We ran MACE-MPA-0 (machine-learned potential) on Ni3PtCuCo3 (#69) and found that its min. optical phonon freq. at Γ (imag. as negative) is 88.11 cm^-1.

We ran PBEsol on Mg2SnCdTe4 (#82) and found that its min. optical phonon freq. at Γ (imag. as negative) is 28.38 cm^-1, its optical absorption threshold at 10 per micron is 1.599 eV, its spectral reflectance at 589 nm is 27.03 %, its index of refraction at 589 nm is 3.019, its k (589 nm) is 0.630 and its index of refraction at 193 nm is 1.195.

We ran PET-OMat-S (machine-learned potential) on MoNi3Ag4 (R3m) and found that its min. optical phonon freq. at Γ (imag. as negative) is 35.62 cm^-1.

When Al3Co3TiTa (#25) is calculated with MACE-MPA-0 (machine-learned potential), the min. optical phonon freq. at Γ (imag. as negative) is 38.79 cm^-1.

We ran r2SCAN on Pd3ScMg2 (#123) and found that its min. optical phonon freq. at Γ (imag. as negative) is 87.39 cm^-1.

We ran MACE-MPA-0 (machine-learned potential) on MnGe2O5 (#2) (remark: not the ground state) and found that its min. optical phonon freq. at Γ (imag. as negative) is 74.34 cm^-1.

We ran PBEsol on AlGaPSb (#156) and found that its min. optical phonon freq. at Γ (imag. as negative) is 51.95 cm^-1.

When InRuZrSc (#99) is calculated with BEEF-vdW, the min. optical phonon freq. at Γ (imag. as negative) is 101.0 cm^-1.

When NiY5S4 (#87) is calculated with MACE-MPA-0 (machine-learned potential), the min. optical phonon freq. at Γ (imag. as negative) is 94.70 cm^-1.

When LuIn2 (P6/mmm) is calculated with MACE-MPA-0 (machine-learned potential), the min. optical phonon freq. at Γ (imag. as negative) is 18.52 cm^-1.

We ran PBEsol on Co7Na4O16 (#4) and found that its min. optical phonon freq. at Γ (imag. as negative) is 88.84 cm^-1.

When SnIr3Y3 (#63) is calculated with MACE-MPA-0 (machine-learned potential), the min. optical phonon freq. at Γ (imag. as negative) is 29.55 cm^-1.

When Zr4W (I4/m) is calculated with PBEsol, the min. optical phonon freq. at Γ (imag. as negative) is 93.46 cm^-1.

When SnAu6Pd (#139) is calculated with PBEsol, the min. optical phonon freq. at Γ (imag. as negative) is 48.07 cm^-1.

We ran SevenNet-0 (machine-learned potential) on NbTa3Li4O12 (#229) and found that its min. optical phonon freq. at Γ (imag. as negative) is -256.3 cm^-1.

When Sn2AgAu2Ni3 (#38) is calculated with PET-OMat-S (machine-learned potential), the min. optical phonon freq. at Γ (imag. as negative) is 33.00 cm^-1.

When InAlPSb (P3m1) is calculated with PBEsol, the min. optical phonon freq. at Γ (imag. as negative) is 46.59 cm^-1.

When GaAl4PAs4 (Imm2) is calculated with PBEsol, the min. optical phonon freq. at Γ (imag. as negative) is 65.04 cm^-1.

We ran PET-OMat-S (machine-learned potential) on CuPt2Co2 (#44) and found that its min. optical phonon freq. at Γ (imag. as negative) is 83.44 cm^-1.

We ran MEAM (force field) on Ni2Mn (P-3m1) (remark: not the ground state; doubtful) and found that its min. optical phonon freq. at Γ (imag. as negative) is 113.7 cm^-1.

We ran PET-OMat-S (machine-learned potential) on Nb2MoCr2N5 (#1) and found that its min. optical phonon freq. at Γ (imag. as negative) is 68.02 cm^-1.

We ran PET-MAD-S 1.6 (machine-learned potential) on BaZnGa2Cd (I-4m2) and found that its min. optical phonon freq. at Γ (imag. as negative) is 57.98 cm^-1.

When Ge2SSe3 (Cm) is calculated with rVV10, the min. optical phonon freq. at Γ (imag. as negative) is 59.49 cm^-1.

We ran PBEsol on Cu5Ag2 (#166) and found that its min. optical phonon freq. at Γ (imag. as negative) is 41.05 cm^-1.